* orthorhombic ScMn2S3 (space group #71): DFT-LDA (remark: doubtful: it includes the strain energy of another functional's geometry) energy of mixing ΔE_mix (reference states: ScS and MnS, both in space group Fm-3m) -1.239 meV per atom